{"formula": "LaInAl", "sg": "Pnma", "case": "neutral Al vacancy, 24-atom cell", "xc": "r2SCAN meta-GGA", "mean outward relaxation of the nearest neighbours around the defect [Å]": 0.071, "largest displacement magnitude among host-lattice atoms [Å]": 0.397}
{"formula": "CoPt2Ni9", "sg": "P-3m1", "xc": "EAM (force field)", "S-wave velocity of the polycrystalline material [km s⁻¹]": 2.481, "Θ_D (elastic) [K]": 370.1}
{"formula": "(001)-oriented LiCrGe2O6 surface", "sg": "C2/c, no. 15", "case": "10.2 Å slab", "xc": "HSE06 hybrid DFT", "electron affinity [eV]": 4.3}
{"formula": "Hf2SSe3", "sg": "Pmn21, no. 31", "case": "freestanding sheet, 3-layer slab", "xc": "HISS", "electron effective mass m* [m0]": 0.36}